First-principles data

Cd4SSeTe2 (I-42m), As substituting for Se, 1 in 4 by r²SCAN → computed maximum gap around the Fermi energy 0.627 eV, computed HOMO-LUMO gap 0.000 eV
InBi3S6 (Cmc21, no. 36), fluorine incorporated on the sulfur sublattice (F_S) (site 1 of 4), 1 out of 24 by HSE06 → computed maximum gap around the Fermi energy 1.804 eV, computed HOMO-LUMO gap 0.000 eV
pyrochlore Hf2Gd2O7, bismuth incorporated on the hafnium sublattice (Bi_Hf), 1 out of 8 by RS-DDH → computed maximum gap around the Fermi energy 2.290 eV, computed HOMO-LUMO gap 1.602 eV, net spin magnetisation per cell 57 μ_B, max. atomic spin moment m_s 6.937 μ_B
ordered Sn0.25Ge0.75Se0.25Te0.75 (Pm, no. 6), silver incorporated on the tin sublattice (Ag_Sn), 1 out of 4 by rev-vdW-DF2 → computed maximum gap around the Fermi energy 0.538 eV, computed HOMO-LUMO gap 0.000 eV
OsSbTe (P21/c, no. 14) by r²SCAN → computed maximum gap around the Fermi energy 0.973 eV, computed HOMO-LUMO gap 0.973 eV
ordered In0.125Ga0.25Al0.625N (C222, no. 21) by DD-RSH-CAM → computed maximum gap around the Fermi energy 4.263 eV, computed HOMO-LUMO gap 4.263 eV
SnZr2S6 (P-3m1, no. 164), neutral antisite tin on the sulfur sublattice (Sn_S) (site 2 of 3), 36-site supercell by B3PW91 (remark: doubtful) → computed maximum gap around the Fermi energy 0.919 eV, computed HOMO-LUMO gap 0.919 eV
YAcRb2Se4 (P2/m, no. 10), arsenic incorporated on the selenium sublattice (As_Se) (next to 2 Ac, 3 Rb and 1 Y), 1 out of 16 by DD-PBE0 → computed maximum gap around the Fermi energy 1.429 eV, computed HOMO-LUMO gap 1.402 eV, net spin magnetisation per cell 1 μ_B, max. atomic spin moment m_s 0.333 μ_B